Calculated properties

Task: estimate the r2SCAN meta-GGA result for the Al-terminated θ-CuAl2(110) / C54 TiSi2(001) junction (listed from the bottom up, strained by up to 1.4%, each crystal's close-packed rows turned from the last one's by 1°, with a the shortest axis and c the longest) (remark: an idealized interface; a lower structure may exist).
Answer: areal net Bader charge density of the lower CuAl2 slab 0.7 e/nm² and net Bader charge per area σ_Bader of the upper TiSi2 -0.7 e/nm²